## AgAu5In2 (space group Pmm2), on the lattice of CoAu5In2
r2SCAN results
calculated Eg: 0.00 eV

## WAu2 intermetallic (space group P6/mmm, No. 191)
OFR2 results
calculated Eg: 0.00 eV

## cesium sodium lithium antimonide CsNaLiSb (space group P21/m, No. 11)
HSE06 results
calculated Eg: 1.36 eV

## lead tin zinc sulfide Pb2SnZnS4 (space group Pm, No. 6), external pressure of 2 GPa
GLLB-SC results
calculated Eg: 2.00 eV